DFT results

[PBE+D3] Al₂PbGeI₂ (No. 156) (remark: without LO-TO splitting): highest optical phonon frequency at Γ = 257 cm-1